hydroxylated (101) face of α-cristobalite SiO2 with 4.9 OH nm⁻² present as single silanols, band of the O-H stretch of OH bonded to Si (one mode per cell) at the reacting site before the step Zn-O-H* + HfCl4 → Zn-O-HfCl3* + HCl (earlier: ZnMe2 binds at O-H and loses Me as CH4, then H2O replaces the grafted group's Me with OH, releasing CH4), in-plane cell area of 1.6 nm² / PBEsol / avg. bond length (stretching bonds): 0.977 angstrom